Simulation summary

1. bare (0001)-oriented cobalt surface, ordered monolayer of the phosphonic acid C6H7O3P (R-PO(OH)2 → RPO3* + H2, R = phenyl), surface density 3.81 molecules per nm², 2 in each cell: rev-vdW-DF2 (remark: not checked against measurements; uncertain by about 0.2 μB) Δμ_spin of the ferromagnetic slab (coated − uncoated) 0.2 μB per molecule